First-principles data

B3LYP-D4/C-PCM with 12 explicit outer waters run on aqueous-phase [TaO(C₆H₄NO₂)(OH)₃]−, octahedral, singlet, ligand bound by 1 carboxyl O and 1 ring N; ligand, in any protonation state: picolinate finished: average distance from tantalum to the coordinated carboxyl oxygen = 2.107 Å, dav(Ta–N_ring) = 2.431 Å, ⟨r(Ta–O_oxo)⟩ = 1.807 Å, mean bond length ⟨Ta–OH⟩ = 1.994 Å, H-bond count with outer waters (solute as donor) = 3, number of H-bonds accepted from outer-shell waters = 6